Calculations on La3Mg2In (space group P-3m1) with linear response in r2SCAN yield a λ of 0.69.
With HSE06 hybrid DFT, we obtain for GaTeI (space group P3m1) a calculated band-gap energy of 1.70 eV.
With r2SCAN meta-GGA, we obtain for Si2PH (space group Pnma) an electron effective mass in the lightest direction of 0.37 m_0, an electron effective mass in the heaviest direction of 5.30 m_0, an electron DOS mass of 1.78 m_0, an energy separation to the next conduction band at the CBM of 0.10 eV, a smallest vertical gap to the next band up among states near the conduction band edge of 0.00 eV and a m_h* along the lightest direction of 0.84 m_0.
With r2SCAN+rVV10, we obtain for K2GeO3 (space group Cmc21) a volume of 17.8 Å3/atom.
With DFT (PBEsol), we obtain for YAg2In (space group Fm-3m) an intrinsic coherence length ξ_0 of 4928 nm, a product λ⟨ω²⟩ of EPC constant and mean square phonon frequency of 49 meV², a λ_L (clean limit) of 48 nm and a logarithmic average phonon frequency ω_log of 8.1 meV.
Calculations on BiThTe (space group P4/nmm) with r2SCAN meta-GGA yield a room-temperature resistivity of 23.2 μΩ·cm.
Calculations on ScCoGa5 (space group P4/mmm) with DFT (PBEsol) yield a resistivity of a square wire of width 8 nm at 300 K of 24.3 μΩ·cm.
With HSE06+D3, we obtain for KC2N2 (space group Immm) a formation energy from the elements of -0.27 eV per atom.
Calculations on ZrHCl (space group R-3m) with r2SCAN+rVV10 yield a volume of 15.2 Å3/atom.
With the Bethe-Salpeter equation (on r2SCAN's bands), we obtain for RbScH4 (space group P4/mmm) a Bethe-Salpeter binding energy E_b of the first singlet exciton of 0.678 eV, an energy of the first bright exciton relative to the lowest singlet exciton of 302 meV, a total oscillator strength of the lowest bright exciton of 1.17 per nm³, a lowest bright exciton oscillator strength for optimally polarised light of 1.8 per nm³ and a singlet–triplet exchange splitting of the lowest exciton of 16.2 meV.
Calculations on HfTiRu2 (space group P4/mmm) with PBEsol, harmonic yield a lowest Γ-point optical phonon frequency (PBEsol, negative if imaginary) of 120 cm-1, a PBEsol wavenumber of the highest mode at q = 0 with no LO-TO correction of 328 cm-1, a lowest cell-doubling zone-boundary phonon frequency from PBEsol (imaginary frequencies given as negative) of 60 cm-1, a largest imaginary phonon frequency from PBEsol (shown as negative, 0 if none) of 0 cm-1, a maximum phonon frequency (PBEsol) of 328 cm-1 and a PBEsol mean phonon frequency ⟨ω⟩ of 184 cm-1.
Calculations on RbCrSe2 (space group R-3m) with r2SCAN+rVV10 yield a CBM effective mass of 0.48 m_0.